## monoclinic CuPtTe₄ (space group P2/m)
r2SCAN+rVV10 results
volume: 24.3 Å³ per atom